formula  space group  case  method  result
NbPt₃  Pm3̄m  under biaxial strain of +0.5% in the (001) plane  BEEF-vdW  minimum optical phonon frequency ω_min at the Γ point (imaginary modes negative) 95.19 cm-1
Rb2ZnCl4  I4/mmm  -  HSE06  minimum optical phonon frequency ω_min at the Γ point (imaginary modes negative) 41.95 cm-1
CdZn₅S₄Se₂  P3m1  under +4.5% shear between [0001] and [112̄0]  r2SCAN  minimum optical phonon frequency ω_min at the Γ point (imaginary modes negative) 30.65 cm-1; relative permittivity εr (electronic contribution, averaged over directions) 5.780; static refractive index n(0) averaged over directions 2.404
Sr₃Sc₂Ag₂O₅Se₂  I4/mmm  -  PBEsol  minimum optical phonon frequency ω_min at the Γ point (imaginary modes negative) -42.88 cm-1
Pt₄S₃Se₃Te₂  P3m1  -  rVV10  minimum optical phonon frequency ω_min at the Γ point (imaginary modes negative) 15.75 cm-1
MnAu₂  I4/mmm  -  MACE-MPA-0 (machine-learned potential)  minimum optical phonon frequency ω_min at the Γ point (imaginary modes negative) 95.46 cm-1
LaIrSiC  P4/nmm  -  MACE-MPA-0 (machine-learned potential)  minimum optical phonon frequency ω_min at the Γ point (imaginary modes negative) -29.98 cm-1
NbCoNiAl  F4̄3m  -  SevenNet-l3i5 (machine-learned potential)  minimum optical phonon frequency ω_min at the Γ point (imaginary modes negative) -45.44 cm-1
CaCo₂SiP  I4mm  -  HSE06  minimum optical phonon frequency ω_min at the Γ point (imaginary modes negative) 221.0 cm-1
Nb₃Ru₄Cu  I4/mmm  under biaxial strain of -2.4% in the (001) plane  SevenNet-l3i5 (machine-learned potential)  minimum optical phonon frequency ω_min at the Γ point (imaginary modes negative) 45.74 cm-1
CrSnO₄  P2₁3  -  PBEsol  minimum optical phonon frequency ω_min at the Γ point (imaginary modes negative) 51.56 cm-1
NbW4Mo  C2/m  +3% uniaxial strain along [010]  PBEsol  minimum optical phonon frequency ω_min at the Γ point (imaginary modes negative) 152.9 cm-1